Calculated properties

When Ta(CH₃O)₃N* dissociation into Ta(CH₃O)₃* and N* on the N-terminated ε-TaN(101̄1) surface is calculated with harmonic transition-state theory on r2SCAN+rVV10//rev-vdW-DF2 (remark: the same calculation in rev-vdW-DF2 missed its lab check on barriers; the saddle is mainly another motion than the bond's breaking), the log10 of the forward rate coefficient in s⁻¹ at 200 °C is -9.0, the log10 of the forward rate coefficient in s⁻¹ at 300 °C is -5.2, the log10 of the forward rate coefficient in s⁻¹ at 400 °C is -2.6 and the log10(k_rev/s⁻¹) at 300 °C, per site at unit coverages is 2.7.

When the reaction CH3* + H* → CH4(g) (recombinative desorption) at two neighbouring top atoms (Ga-CH3 and Ga-H) on otherwise H-covered GaN(0001) (H on three top atoms in four, 1.05 nm² cell) is calculated with r2SCAN+rVV10, the Bader charge of reacting H (TS) is 0.09 e and the Bader charge of reacting C (TS) is -0.42 e.

When isopropoxodimethylaluminium adsorbed on methylated amorphous SiO2 (a model of SiOCH), with 2.8 Si-CH3 and 1.4 OH per nm² (1.45 nm² cell) is calculated with transition-state theory on optB88-vdW//r2SCAN+rVV10 (remark: not checked against measurements; one patch of a glass that a learned potential made; the slab may have a lower form), the activation energy of non-dissociative desorption at 250 °C (Arrhenius) is 1.24 eV, the log10 of the rate constant for non-dissociative desorption in s⁻¹ at 150 °C is 7.3, the log10 of the rate constant for non-dissociative desorption in s⁻¹ at 250 °C is 10.1 and the log10 of the rate constant for non-dissociative desorption in s⁻¹ at 350 °C is 12.0.

When Hf on C's site in 4H-SiC (space group P63mc) (4H polytype, hexagonal (h) C site, charge +2, Hf relaxed off the site, like an interstitial beside a vacancy, no free-carrier scattering, 1e20 defects/cm³, 300 K, relaxation-time approximation) is calculated with PBEsol (partly with r2SCAN force constants) + T-matrix and Boltzmann transport (remark: the same calculation in r2SCAN missed its lab check on dopants that give free carriers; the defect's scattering is probably a little low; from a small supercell, whose images affect the defect strongly), the cut-off frequency below which phonon modes account for 50% of the lattice heat conduction is 2.0 THz and the phonon mean free path at 50% cumulative thermal conductivity is 1100 nm.

We ran DD-PBE0 on interstitial Cu at the Σ19 (331)[1-10] symmetric tilt grain boundary in diamond-cubic Si (charge state 0, single solute atom in a 0.97 nm² boundary cell) (remark: not checked against measurements; its electronic state is unsure) and found that its E_seg at the most stable segregation site, relative to an interstitial site in bulk Si (negative if bound) is -0.36 eV.

We ran DFT-r2SCAN on a Ga atom (neighbours O at 1.80, 1.85 and 1.90 Å; H at 1.60 Å; nearest metal In at 2.95 Å; 1.6 Å from the defect) at an O vacancy holding one H (charge -1; as H on metal; the missing O was bonded to 2 In and 1 Ga; nearest metals Ga at 2.1 Å, Ga at 2.3 Å, In at 2.6 Å, In at 2.8 Å and In at 3.5 Å) in glassy InGaZnO₄ (remark: not checked against measurements; a learned potential made the glass; it may ionize in a larger cell; metals trap two of the electrons, and in HSE06 such forms are almost never as stable as charge +1; without the cell's charged background, about 0.2 eV higher per unit of positive charge; with the core hole its sign may differ) and found that its initial-state ΔBE(Ga 1s) vs. the Ga mean in the defect-free film is 0.06 eV and its initial-state Ga 1s core-level shift (CLS) from the same atom's binding energy in the pristine structure is 0.04 eV.

When Co substitutional at the Mo site of freestanding single-layer 2H-MoSe₂ is calculated with DFT-HSE06 (remark: a hybrid suits the metal reservoir poorly; not checked against measurements), the formation enthalpy of the neutral defect with respect to hcp Co and bcc Mo is 3.80 eV.

We ran optB88-vdW//r2SCAN+rVV10 on the reaction HfCp2Me2 → Hf(C5H5)2Me* + Me* (HfCp2Me2 = bis(cyclopentadienyl)dimethylhafnium) at a full inhibitor layer of pyridine (bound by pyridine → C5H4N* + ½ H2; 4.7 per nm²) on W (110), bare (slab cell with a surface area of 1.48 nm²) (remark: not checked against measurements; the reference layer relaxed to a lower form) and found that its energy change of reaction from isolated reactants to adsorbed products is 0.63 eV.

We ran rev-vdW-DF2 on an adlayer of atomic Mo on Mo(110) (1.12 nm² cell) and found that its eΦ at an adsorbate coverage of 0.9 per nm² is 4.50 eV, its Bader net charge per adsorbed species (mean) at 0.9/nm² is -0.10 e, its eΦ at an adsorbate coverage of 14.3 per nm² is 4.77 eV and its Bader net charge per adsorbed species (mean) at 14.3/nm² is -0.07 e.

We ran one-shot HSE06 on r2SCAN+rVV10 orbitals and geometries on an unsupported 3-cation-layer ZrO₂ (1̄11) slab cleaved from the monoclinic P21/c phase (after adsorption of 4 H₂O per 44 Å² on each of the two surfaces) (remark: the same calculation in r2SCAN+rVV10 missed its lab check) and found that its surface energy per unit area (mean of both faces, relative to the crystal and free H2O at 0 K) is -0.28 J/m^2 and its adsorption energy per H₂O relative to the bare film (negative if favorable) is -0.917 eV.

When gaseous RuCpF is calculated with ωB97X-D3(BJ), the net dipole moment is 4.00 D.

When the reaction Hf(NMe2)4 → C8H23HfN4* + H* (by C-H scission; Hf(NMe2)4 = tetrakis(dimethylamido)hafnium) at a full inhibitor layer of pivalic acid (bound by tBuCOOH → C5H9O2* + ½ H2; 3.8 per nm²), less one molecule per cell, on Ru (0001), bare (surface cell area 1.57 nm², p = 10 Pa) is calculated with transition-state theory on rev-vdW-DF2//r2SCAN+rVV10 (remark: not checked against measurements; assumes that the H is carried off; the inhibitors move aside, over an unknown barrier; with estimated vibrations), the log10(net TOF / s⁻¹) at 150 °C, without competing reactions is -5.0, the log10(net TOF / s⁻¹) at 250 °C, without competing reactions is -5.3 and the log10(net TOF / s⁻¹) at 350 °C, without competing reactions is -5.5.

We ran DFT-PBEsol on S substituting for Co at the coincidence interface of Si-terminated CoSi2(111) with Ti(0001) (areal solute density 1/0.86 nm⁻², commensurate 7:12 surface cells, θ = 10.9°, ε(Ti) = -2.2%, -2.2%) (remark: the same calculation in r2SCAN missed its lab check; an idealized interface, with no sites tried inside the Ti; the partner has distorted; the fracture surfaces are metastable; a lower, rearranged form isn't counted; the interface was relaxed in a higher electronic state; the conductor would break within itself first) and found that its Δ(2γ_int) per solute atom in the Rice-Wang model, solute on the Ti fracture surface (negative = embrittling) is -3.50 eV.

We ran ωB97X-D3(BJ) on gaseous NbS⁻ (triplet, anion of: niobium monosulfide) (remark: a ground state's spin is unsure) and found that its distance between the niobium and sulfur atoms is 2.164 Å.

When the point defect V_Ge in Ge (at the measured lattice, charge -2, spin 1, about C3v symmetry, nucleus: Ge with 3 Ge at 2.49 to 2.51 Å, with the most spin, mean of 3 alike) is calculated with PBEsol on HSE06 geometries (remark: the ground state is unsure; probably depends on the cell's size; sensitive to the k-mesh), the spin density integrated over the atom's Voronoi cell is 0.155 electrons.

When the reaction Ru(tmm)(CO)3 → Ru(tmm)(CO)2* + CO (Ru(tmm)(CO)3 = tricarbonyl(trimethylenemethane)ruthenium) on amorphous HfO₂ surface bearing 6.7 OH groups per nm² (slab cell with a surface area of 1.19 nm²) is calculated with ωB97M-V//r2SCAN+rVV10 (remark: not checked against measurements; one patch of a glass that a learned potential made), the energy change of reaction from isolated reactants to adsorbed products is 0.09 eV, the overall reaction energy, separated reactants to separated products is 0.45 eV and the E_des of the gaseous product is 0.36 eV.